Computed values

1. Ru2VGa (110) surface in Fm-3m: r2SCAN+rVV10 work function φ 4.75 eV
2. eta2-CuAl in C2/m, (010) surface: r2SCAN work function φ 4.74 eV
3. BaSi2 in Fd-3m: HSE06 calculated band gap 0.00 eV [measured: BaSi2 (orthorhombic): band gap 1.3 eV (polycrystal, resistivity vs temperature)]
4. NaCa6MnW8O32 in P1: r2SCAN+U+rVV10 (remark: the magnetic order is undecided) largest atomic magnetic moment 3.43 Bohr magnetons, spontaneous magnetization 0.08 T, energy of the lowest non-ferromagnetic order relative to the ferromagnetic state 0.0 meV per magnetic atom